| Formula | Space group | System | Method | Remark | Result |
|---|---|---|---|---|---|
| PdPt14Ru | P4/mmm | neutral vacancy on the Pt sublattice (site 1 of 5), 32-atom simulation cell | r2SCAN+SOC | - | N(E) within ~0.4 eV of EF 1.304 states/eV per atom |
| Al7Ni4Co3 | P4mm | - | PET-OMat-S (machine-learned potential) | - | heat of formation -0.6 eV per atom |
| Ac2CsF7(100) | Cmmm | t_film = 15.5 Å | r²SCAN | - | calculated lowest direct band-gap energy E_dir 6.290 eV |
| SnSiGe2 | Pm | neutral antisite Ge on the Si sublattice (next to 4 Ge), vs. pure elements, 32 atoms/cell | HSE06 | doubtful: it includes the strain energy of another functional's geometry | formation enthalpy -0.1 eV |
| Nb4Ti(110) | C2/m | t_film = 13.0 Å | GGA-PBEsol | - | WF 4.1 eV |
| Zn2MgSrGe2(11-20) | P-3m1 | t_film = 10.7 Å | HSE06 | doubtful: it includes the strain energy of another functional's geometry | E_surf 0.7 J/m^2 |
| Pt3Ti3Sc2Y | Amm2 | - | mBEEF | - | calculated band gap 0.0 eV |
| Ta2AgAl3 | P63/mmc | neutral Ag-on-Ta antisite, 36-atom cell | GGA-PBEsol | - | N(E) within ~0.4 eV of EF 0.345 states/eV per atom |